Q: What does r²SCAN+rVV10 give for C$_{10}$H$_{12}$N$_2$NiO$_6$S$_2$ (P$\bar{1}$, #2)?
A: The shear modulus is 13.8 GPa, the elastic modulus (E) is 35.8 GPa, the Poisson coefficient is 0.30, the D$_{calc}$ is 2.04 g/cm³, the incompressibility K is 22.4 GPa and the elastic anisotropy (universal index) is 5.1.

Q: What does r2SCAN give for Mg$_2$Rh$_5$Ge (Pbam, #55)?
A: The d$_{NN}$(Rh–Ge) is 2.51 Å and the d$_{NN}$(Mg–Rh) is 2.59 Å.